According to DFT (PBEsol), vacancy-assisted diffusion of substitutional S on Si sites in 4H-silicon carbide (path: the lowest for long-range travel within one plane, charge -2) (remark: a rival form or path lies close; not checked against measurements) has a volume of migration, defined as +∂E<sub>m</sub>/∂p of 1.5 Å3, a slope of migration energy vs. tensile biaxial strain in the (001) plane of -72 meV/%, a minimum strain derivative of the migration barrier over orientations, uniaxial stress along [100] (tensile strain positive) of -76 meV/% and a (∂E<sub>m</sub>/∂ε)_max over orientations, uniaxial stress along [100], tension positive of 46 meV/%. According to DFT (PBEsol), interstitial Co diffusion in cubic diamond (carbon) (path: the lowest for long-range travel, charge +1) (remark: a rival form or path lies close; the same calculation in r2SCAN missed its lab check) has a volume of migration, defined as +∂E<sub>m</sub>/∂p of 1.1 Å3, a rate of change of the diffusion barrier with equibiaxial tensile strain in the (001) plane, lowest value over orientations of -97 meV/%, a dE_m/dε for in-plane biaxial strain, (001) plane (ε > 0 in tension, max. over orientations) of 31 meV/%, a minimum strain derivative of the migration barrier over orientations, uniaxial stress along [110] (tensile strain positive) of -131 meV/% and a (∂E<sub>m</sub>/∂ε)_max over orientations, uniaxial stress along [110], tension positive of 162 meV/%. At the r2SCAN meta-GGA level, interstitial Sn diffusion in aluminum nitride (path: the lowest for long-range travel within one plane, charge 0) (remark: depends on the cell's size; a rival form or path lies close; not checked against measurements) shows a volume of migration, defined as +∂E<sub>m</sub>/∂p of 0.7 Å3, a slope of migration energy vs. tensile biaxial strain in the (001) plane of 232 meV/%, a minimum strain derivative of the migration barrier over orientations, uniaxial stress along [100] (tensile strain positive) of 55 meV/% and a (∂E<sub>m</sub>/∂ε)_max over orientations, uniaxial stress along [100], tension positive of 97 meV/%. At the DFT (PBEsol) level, O migration by the vacancy mechanism in wurtzite GaN (P63mc) (path: the lowest for long-range travel within one plane, on N's site, paired with a vacancy of N, charge +2) (remark: the pair may not be bound; a rival form or path lies close; not checked against measurements) shows a volume of migration, defined as +∂E<sub>m</sub>/∂p of 5.3 Å3, a slope of migration energy vs. tensile biaxial strain in the (001) plane of -102 meV/%, a minimum strain derivative of the migration barrier over orientations, uniaxial stress along [100] (tensile strain positive) of -49 meV/% and a (∂E<sub>m</sub>/∂ε)_max over orientations, uniaxial stress along [100], tension positive of -27 meV/%. At the r2SCAN meta-GGA level, interstitial B diffusion in monoclinic hafnia (P2<sub>1</sub>/c, #14) (path: the lowest for long-range travel along one line, charge +3) (remark: a rival form or path lies close; not checked against measurements) shows a volume of migration, defined as +∂E<sub>m</sub>/∂p of -6.5 Å3, a slope of migration energy vs. tensile biaxial strain in the (001) plane of -102 meV/% and a change in migration barrier per unit tensile strain, uniaxial stress along [100] of 45 meV/%. According to DFT (PBEsol), vacancy-assisted diffusion of substitutional Ge on Si sites in C54-titanium disilicide (path: the lowest for long-range travel along one line) (remark: a rival form or path lies close; not checked against measurements) has a volume of migration, defined as +∂E<sub>m</sub>/∂p of 1.3 Å3, a slope of migration energy vs. tensile biaxial strain in the (001) plane of -8 meV/% and a change in migration barrier per unit tensile strain, uniaxial stress along [100] of -27 meV/%.